Calculated properties

[ωB97X-D3(BJ)] reactant complex of the gas-phase ligand exchange MoH2Cp2 + AlCl3 → MoH2CpCl + AlCpCl2, singlet: entropy at 298 K and 1 bar relative to the separated reactants = -183.0 J/(mol K), Mo-Al distance (additional bond between the two reactants) = 2.72 Å, Mo-Al Mayer bond order (additional bond between the two reactants) = 0.45, H-Al distance (additional bond between the two reactants) = 1.95 Å, H-Al Mayer bond order (additional bond between the two reactants) = 0.21, total Hirshfeld charge on the first reactant's atoms = 0.52 e
[HSE06-D3(BJ)//r²SCAN+rVV10] α-cristobalite SiO2(101) with 4.9 single silanols per nm², reaction O-Hf(NEtMe)3* + H2S → O-Hf(NEtMe)2(SH)* + HNEtMe (co-reactant's ligand exchange; following O-H* + Hf(NEtMe)4 → O-Hf(NEtMe)3* + HNEtMe; the grafted Hf is bonded to one O and one OH of the surface), 1.63 nm² cell (remark: r2SCAN+rVV10 missed its lab check on barriers; a lower path may exist; the saddle may be that of another motion): activation barrier (from the adsorbed state) = 0.35 eV, transition-state energy (relative to the separated reactants) = -0.16 eV, reverse barrier (from the adsorbed products) = 0.60 eV, overall barrier (largest rise from any state to a later one, desorption included) = 0.46 eV
[a mean-field microkinetic model on optB88-vdW//rev-vdW-DF2 (worse than guessing on published processes)] thermal ALD of RhSi on Si-terminated MnP-type RhSi(011) (b < a < c) using Rh(CH2CHCH2)3 followed by SiH3Cl, doses: 10 Pa for 2 s then 100 Pa for 10 s, with 5 s purges (remark: this model missed its lab check; growth from the precursor alone may be false; the precursor already loosens a ligand as it lands; the model has no sink for the precursor's carbon, so any that stays limits growth; no sign that the precursor is stable; some by-products' volatility is assumed; a dose's limit may be the assumed depth at some temperatures): highest temperature of the ALD window (scanned from 50 to 400 °C) = 325 °C
[ωB97M-V//ωB97X-D3(BJ)] gas-phase dissociative ionization e⁻ + CH2C≡CH → CH2C⁺ + CH + 2 e⁻, parent molecule: propargyl radical (remark: not checked against measurements): thermochemical threshold energy at 0 K = 17.84 eV
[HSE06+D3(BJ)//r²SCAN+rVV10] a 4-atom Mo cluster on bare monoclinic HfO2(-111), lowest form found, unreacted with the surface (remark: the same calculation in r2SCAN+rVV10 missed its lab check; the program warned about an electronic state): binding energy per atom against free atoms (positive if bound) = 3.30 eV, energy to split into adsorbed clusters of 2 and 2 atoms = 2.71 eV
[r²SCAN] rutile GeO2 (No. 136), hafnium substitutional on germanium: Bader charge of the Hf atom (defect charge 0) = 2.75 e
[ωB97M-V//ωB97X-D3(BJ)] gas-phase release of a singly charged fluorine cation from MoOFCl⁺ to form MoOCl (remark: not checked against measurements): dissociation energy at 0 K = 13.59 eV
[r²SCAN+rVV10] otherwise H-covered Si(001)-2×1, reaction Si2H6(g) → Si2H5* + H* (dissociative adsorption; Si2H5 goes to the Ge atom and H to the Si atom) at the two atoms of one dimer (bare Si and bare Ge), 2.36 nm² cell (remark: not checked against measurements): adsorption energy before reaction (negative if bound) = -0.51 eV, reaction energy (from the separated reactants to the product) = -2.28 eV
[transition-state theory on optB88-vdW//r²SCAN+rVV10 (no better than guessing on published processes)] TiSi2(001) (C54, bare) vs. SiO2 (amorphous, 4.1 OH/nm²), initial uptake of bis(cyclopentadienyl)dihydridomolybdenum with no inhibitor, precursor at 10 Pa (remark: r2SCAN+rVV10 missed its lab check on sticking probabilities; first steps on ideal surfaces, not a film's selectivity; one patch of a glass that a learned potential made; the limits are for a further step that takes 1 s or no time; the slab has a lower form; this approach missed its lab check on selectivity; uptake on SiO2 may be too high; uptake on TiSi2(001) may be too high): lower limit of log10 of the uptake rate on TiSi2(001) over that on SiO2 (150 °C) = 0.0, lower limit of log10 of the uptake rate on TiSi2(001) over that on SiO2 (250 °C) = 1.1, upper limit of log10 of the uptake rate on TiSi2(001) over that on SiO2 (150 °C) = 2.9, upper limit of log10 of the uptake rate on TiSi2(001) over that on SiO2 (250 °C) = 3.2
[PBEsol on HSE06 geometries] monoclinic ZrO2 (P21/c), N on O's site next to a vacancy of O, charge 0, spin 1/2, on the O site with 4 Zr at a mean 2.21 Å and the O site with 3 Zr at a mean 2.09 Å, about C1 symmetry, nucleus: Zr with 5 O at 2.09 to 2.18 Å and 1 N at 2.12 Å, 4.14 Å from the atom with the most spin (remark: hardly checked against measurements for such a metal; the orbital term is left out, and may be large; the isotropic part lacks core polarization): axial ⁹¹Zr hyperfine coupling b (A∥ = a + 2b) = -7.50 MHz
[HSE06 ΔSCF on r²SCAN geometries] ZnO, aluminum–lithium complex (Al_Zn–Li_Zn), charge 0, atom: Li with 4 O at 1.94 to 2.10 Å, part of the defect (remark: such values missed their lab check, which had only other elements): core-level Li 1s binding-energy shift (relative to Li on Zn's site at charge -1) = 0.61 eV
[CCSD(T)//ωB97X-D3(BJ)] neutral loss of SiH3 on electron ionization of gaseous Si2H5 (products: SiH2⁺ + SiH3 + 2 e⁻) (remark: not checked against measurements): thermochemical threshold energy at 0 K = 11.49 eV
[ωB97X-D3(BJ)] gaseous GaF3(NHMe2)⁻, doublet, in loosely held pieces, anion of: (dimethylamine)trifluorogallium: shortest Ga-F distance = 1.825 Å, Ga-N distance = 3.910 Å
[rev-vdW-DF2] GeCl4 adsorbed on TiN(111), with a full layer of NH in the places of the next N, coverage 1.08 per nm², intact (remark: not checked against measurements; an idealized termination; at best metastable, as a reacted form is lower in r2SCAN+rVV10): adsorption energy (negative if bound) = -0.77 eV
[r²SCAN] GaN (P63mc) with Ge on 1.39% of the Ga sites (6.1×10²⁰ cm⁻³), periodic array of neutral dopants, at the undoped r2SCAN lattice, no spin-orbit coupling (remark: not checked against measurements): Fermi level above the conduction band edge (undoped host with as many electrons in rigid bands) = 0.968 eV, density of states at the Fermi level (undoped host with as many electrons in rigid bands) = 1.3e+21 per eV per cm³
[optB88-vdW//rev-vdW-DF2] MoI adsorbate on the silicon-terminated (112) face of tetragonal-phase MoSi2 (remark: the same calculation in rev-vdW-DF2 missed its lab check): formation energy (against Mo(s), HI(g) and H2(g)) = -1.67 eV
[r²SCAN] Si at the Σ9 symmetric tilt grain boundary with [1-10] tilt axis and (221) habit plane in fcc Ir, substituting on the most open Ir site, one solute atom per 0.89 nm² (remark: this method missed its lab check): segregation energy from a substitutional site in bulk Ir (negative if bound) = -0.54 eV
[ωB97M-V/SMD//B3LYP-D4 with no outer waters] aqueous conversion of [Ni(C2H4NO2)2(H2O)2] (octahedral, triplet, ligand bound by 2 amine N and 2 carboxyl O) to [Ni(C2H4NO2)2] (square planar, singlet, ligand bound by 2 amine N and 2 carboxyl O), balanced by liquid water; ligand, in any protonation state: glycinate (remark: not checked against measurements): standard Gibbs energy change at 25 °C = 46.3 kJ/mol
[B2GP-PLYP-D3(BJ)//ωB97X-D3(BJ)] the gas-phase dissociative electron attachment e⁻ + HfF4(AsH3) → HfF3(AsH3) + F⁻ (remark: not checked against measurements): thermochemical threshold energy at 0 K = 3.65 eV
[ωB97M-V//ωB97X-D3(BJ)] gaseous LaCl2(SH), name: dichloro(sulfanyl)lanthanum: change in the cation's energy on relaxing from the neutral's geometry = -0.87 eV, change in the anion's energy on relaxing from the neutral's geometry = -0.10 eV
[GGA-PBEsol] the (30-32) twin boundary in WC-type MoP (remark: not checked against measurements): work of separation = 3.07 J/m²
[ωB97M-V/C-PCM//B3LYP-D4] HF2⁻-mediated Ga–As bond scission in the GaAs model cluster Ga(OH)2(H2O)-AsH2 in water, 3 further explicit waters, etchant at 1 mol/L, a path on which the metal first binds the new group (remark: this method missed its lab check; the change with temperature is unreliable; the metal has fewer neighbors than in many solids, so may react far more easily than its film; the metal may hold too few waters; ωB97M-V's barriers on metals are below measured ones): log10 of the Eyring rate per bond in s⁻¹ (80 °C, 1 mol/L of etchant) = -3.0
[BEEF-vdW on rev-vdW-DF2 geometries] (110) face of bare tungsten, ordered monolayer of the amine C10H6F17N (R-NH2 → RNH2*, R = 1H,1H,2H,2H-perfluorodecyl) (remark: not checked against measurements; a small difference, which magnifies errors): reaction energy per added molecule (on going from 2.36 to 2.83 per nm², negative if favourable) = -2.5 eV, reaction energy per added molecule (on going from 2.83 to 3.54 per nm², negative if favourable) = -1.8 eV
[HSE06 on r²SCAN geometries] amorphous In-Ga-Zn-O (In:Ga:Zn = 4:2:3), O atom (bonded to 1 In, 1 Ga and 1 Zn at 1.82 to 2.23 Å), defect-free, quenched sample 2 (remark: such values missed their lab check; a learned potential made the glass; the sign means little, as η is near 1): quadrupole coupling C_Q of ¹⁷O = -4.99 MHz